DFT results

With B2GP-PLYP-D3(BJ)//ωB97X-D3(BJ), we obtain for the gas-phase dissociative electron attachment e⁻ + NEtMe → CH3NCHCH3 + H⁻ (parent molecule: ethylmethylaminyl radical) (remark: not checked against measurements) a thermodynamic threshold energy at 0 K of 0.69 eV.

With rev-vdW-DF2, we obtain for the band of the bend of CH bonded to C and Si (the lower in wavenumber of 2 such; one mode per cell) at the reacting site after the step C2H2(g) → C2H2* (at the two atoms of one dimer (bare Si and bare Si)) on otherwise H-covered 3C-SiC(001)-2×1 (1.5 nm² cell) (remark: the product may have lower forms) a vibrational frequency in the harmonic approximation of 710 cm-1.

Calculations on Si–H bond cleavage in Si(OH)2F-H by OH⁻ in aqueous solution (with 3 extra explicit water molecules and 1 M etchant, via an associative route) with r²SCAN-D4/SMD//B3LYP-D4 (remark: this method missed its lab check) yield a relative Gibbs energy of the pre-reactive complex (25 °C, separated reactants as zero) of -27.3 kJ mol⁻¹, an activation free energy from the separated reactants to the first transition state (Si–O bond formation) at 25 °C of 15.3 kJ mol⁻¹, a relative free energy ΔG of the adduct IM1 at 25 °C (separated reactants taken as zero) of -18.9 kJ mol⁻¹, a ΔG‡(TS2) with respect to the separated reactants for Si–H bond scission at 25 °C of 12.2 kJ mol⁻¹, a ΔG of the second intermediate vs. separated reactants (bond broken, new group bound to the center, 25 °C) of -14.7 kJ mol⁻¹ and a ΔG_PC relative to isolated reactants (T = 25 °C) of -113.0 kJ mol⁻¹.

With HSE06, we obtain for an O atom (bonded to 2 Si at 1.62 to 1.63 Å with an angle of 152°; 5.0 Å into the amorphous SiO2 from the interface) in a stack of amorphous SiO2 on rutile SnO2(101) (remark: one small model of the interface) an oxygen partial atomic charge (IAO scheme, ground state) of -0.91 e.

Calculations on SiCl4 adsorbed on the hydroxylated (0001) surface of wurtzite ZnO with 5.6 bridging OH per nm² (undissociated, 0.92 molecules/nm²) with rev-vdW-DF2//r²SCAN+rVV10 (remark: not checked against measurements; the slab has an unscreened polarization field; at best metastable, as a reacted form is lower in r2SCAN+rVV10; a bond of the surface opens) yield an adsorption energy E_ads (negative = exothermic) of -1.57 eV.

Calculations on an O atom (bonded to 1 Ga and 3 Zn at 1.81 to 2.08 Å) in gallium zinc oxide (amorphous, 1 Ga per 1 Zn) (defect-free quenched configuration #2) with r²SCAN with semicore states (remark: such values missed their lab check; a learned potential made the glass) yield a C_Q(¹⁷O) of 3.08 MHz.

Calculations on a 5-layer stack of WS2 in AbA BaB CbC BaB AbA stacking (site order: bottom to top, uppercase = anion) with r²SCAN+rVV10 yield a separation of the closest atomic planes of layers 1 and 2 (numbered bottom to top) of 3.135 angstrom, a separation of the closest atomic planes of layers 2 and 3 (numbered bottom to top) of 3.118 angstrom, a separation of the closest atomic planes of layers 3 and 4 (numbered bottom to top) of 3.118 angstrom and a separation of the closest atomic planes of layers 4 and 5 (numbered bottom to top) of 3.135 angstrom.

With rev-vdW-DF2, we obtain for the Ta(CH3NCH2) adsorbate on an ε-TaN(10-11) slab with N termination a longest intra-adsorbate C-N bond length of 1.45 angstrom.

Calculations on the band of the wag of CH2 bonded to C and N (mixed with the umbrella of CH3 bonded to C; 2 modes per cell) at the reacting site after the step N-H* + Hf(NEtMe)4 → N-Hf(NEtMe)3* + HNEtMe on β-Si3N4(0001) with surface densities of 6.0 nm⁻² for NH2 and 6.0 nm⁻² for NH (cell covering 1.5 square nanometres) with rev-vdW-DF2 (remark: such values missed their lab check in r2SCAN+rVV10; the product may have lower forms) yield an intensity-weighted mean harmonic frequency of 1349 cm-1.

Calculations on a free-standing (112) film of 8 cation layers cut from tetragonal (P42/nmc) ZrO2 (indexed on a 3.6 × 3.6 × 5.2 Å cell, with 4 H2O taken up on each face per 37 Å² cell) with one-shot HSE06 on r²SCAN+rVV10 orbitals and geometries (remark: not checked against measurements; it may have no barrier to the lower form; sensitive to the arrangement of H; only metastable; the k-mesh can miss a band edge) yield a two-surface average ionization energy (IE) of 7.09 eV, an EA (average of both surfaces) of 1.12 eV and a calculated E_g (counting any surface states) of 5.98 eV.

Calculations on the reaction TiCl4 → TiCl3* + Cl* at a full inhibitor layer of bis(dimethylamino)dimethylsilane (bound by SiMe2(NMe2)2 → SiC4H12N* + C2H6N*; 1.1 per nm²), less one molecule per cell, on bare TiN(100) (1.78 nm² cell) with optB88-vdW//r²SCAN+rVV10 (remark: not checked against measurements; its electronic state is in doubt) yield a transition-state energy relative to the separated reactants of -3.01 eV, a transition-state energy relative to the adsorbed state of 1.16 eV, an E_TS(inhibited) − E_TS(uninhibited), each at its best site of -0.21 eV and a ΔE_r for forming the adsorbed products from the non-interacting reactants of -3.21 eV.

With scalar-relativistic PBE0, we obtain for an isolated pair of neutral Si and W atoms (lowest electronic state found, head-on collision, by centre-of-mass energy) (remark: not checked against measurements; lacks spin-orbit coupling, which matters here) a closest-approach distance at 1 eV of 1.760 angstrom, a closest-approach distance at 3 eV of 1.680 angstrom, a closest-approach distance at 10 eV of 1.516 angstrom, a closest-approach distance at 30 eV of 1.301 angstrom and a closest-approach distance at 100 eV of 1.036 angstrom.

With PBEsol on rescaled r²SCAN geometries, we obtain for a free-standing 0.41 nm thick (110) film of RuSi in Pm-3m (2 atomic layers) (remark: this method missed its lab check on elements' work functions) a work function of 4.87 eV.

Calculations on wurtzite GaN with Mg on 25% of the cation sites and Ta on 12.5% of the cation sites (stress-free, one quasi-random Ga30Mg12Ta6N48 cell, single domain) with r²SCAN+rVV10 (remark: not checked against measurements) yield a piezoelectric stress constant e33 of 1.26 C/m², a piezoelectric stress constant e31 of -0.42 C/m², a piezoelectric stress constant e15 of -0.26 C/m² and an effective thin-film piezoelectric coefficient e31,f of -0.91 C/m².

Calculations on the reaction NH3(g) → NH2* + H* (dissociative adsorption; NH2 goes to the Ga atom and H to the N atom) at two bonded surface atoms (bare Ga and bare N) on clean Al0.25Ga0.75N(10-10) surface (cell cross-section 1.29 nm² parallel to the surface) with r²SCAN+rVV10 (remark: one random arrangement of the alloy) yield a transition-state interatomic distance of the N–Ga bond made in the reaction of 1.98 angstrom, a transition-state interatomic distance of the H–N bond made in the reaction of 1.40 angstrom, a TS bond length of the N–H bond that is cleaved of 1.27 angstrom and a lower bound on the imaginary frequency of the transition state of 1376 cm-1.

Calculations on the reaction GaCl* + F* + HCl(g) → GaCl2* + HF(g) at a top Ga atom (originally bonded to 3 N and 3 F) on GaN(0001), with three F for every four top Ga atoms (1.40 nm² cell) with r²SCAN+rVV10 (remark: not checked against measurements; the polar slab has an unscreened field) yield a ΔE_rxn for the ligand-uptake step of -0.37 eV.

Calculations on [Te(OH)3(H2O)2]⁺(aq) (distorted square-based pyramid, 2S+1 = 1) with ωB97M-V/SMD//B3LYP-D4 with no outer waters yield a HOMO eigenvalue of -11.152 eV, a lowest virtual orbital energy ε_L (possibly a diffuse state) of 0.274 eV, a solvation energy ΔE_solv in implicit solvent of -355.8 kJ mol⁻¹ and a dipole moment (origin at the center of mass) of 6.87 D.

With DD-r²SCAN, we obtain for interstitial molybdenum in monoclinic HfO2 in P2_1/c (charge-state-specific ground-state geometry) (remark: the supercell may bias an open shell's anisotropy; not checked against measurements) a dΔE_f/dε for (001) in-plane biaxial strain (positive in tension), q = +2, ε_F = 0 at the VBM of -77 meV/% and a strain derivative of the defect formation energy under uniaxial tension along [100], charge state +2, Fermi level at the VBM of 62 meV/%.

Calculations on dissociation of adsorbed SiH into H* and Si* on Rh(211) at a Si precoverage of 20.6 nm⁻² (1.07 nm² of surface per periodic cell) with RPBE//rev-vdW-DF2 (remark: the layer has a lower arrangement that the search missed; the barrier may be too high, as the path starts above the reactants' lowest state; counts from the reactant's rearranged layer; the top may be too high, as its layer is in a higher form than the reactant's; a lower path, on which other bonds change too, may exist) yield a transition-state destabilisation relative to the clean surface, both energies referenced to the gas (positive = less stable) of 3.26 eV.

Calculations on gaseous IrCl2 with ωB97M(2)//PBE0-D3(BJ) (remark: spin-orbit coupling is treated only roughly) yield an E(BS doublet) − E(quartet) of 48.5 kJ mol⁻¹.

Calculations on polar orthorhombic (Pca21) ZrO2 with La on 6.25% of the cation sites, Ce on 3.12% of the cation sites and compensating vacancies on 1.56% of the O sites (stress-free, one quasi-random Zr29La2CeO63 cell) with HSE06 on r²SCAN+rVV10 geometries (remark: not checked against measurements) yield a calculated E_g (counting any defect levels) of 3.96 eV.

With optB88-vdW//rev-vdW-DF2, we obtain for the reaction Si2Cl6* → 2 SiCl3* on Ni/Si-terminated NiSi(111) precovered with 2.6 Si per nm² (1.16 nm² cell) (remark: the same calculation in rev-vdW-DF2 missed its lab check on clean surfaces' barriers; only an estimate, as no saddle converged; the clean surface's value is doubtful; it binds differently on the clean surface) a transition-state destabilisation relative to the clean surface, both energies referenced to the gas (positive = less stable) of 0.38 eV.

Calculations on the gas-phase reaction MoH2Cp2 + Si(OH)(OSiH3)3 → MoH(OSi(OSiH3)3)Cp2 + H2 (second reactant: a molecular model of a lone silanol; surface modeled: silica) with ωB97X-D3(BJ) yield an entropy of activation at 298 K and 1 bar (singlet pathway, from separated reactants) of -198.6 J/(mol K) and a zero-point energy correction to the activation enthalpy from separated reactants (singlet pathway) of -6.6 kJ mol⁻¹.

With r²SCAN+rVV10, we obtain for a freestanding (001)-oriented Hf0.5Zr0.5O2 thin film 3 cation layers thick, cut from the ferroelectric orthorhombic Pca2_1 phase (polar axis along c, alternating Hf and Zr planes, 1 OH⁻ adsorbed on the positive surface and 1 H⁺ on the negative surface per 26 Å² cell) (remark: not checked against measurements) a cation layer 1 effective coordination number (layers numbered from the +P face) of 5.6, a cation layer 2 effective coordination number (layers numbered from the +P face) of 6.6 and a cation layer 3 effective coordination number (layers numbered from the +P face) of 5.8.